DFT results

Q: What does PBEsol give for a neutral Ti-on-In antisite in Ti6InBi [Amm2] (32-atom cell, from the pure elements)?
A: The formation energy is 0.88 eV.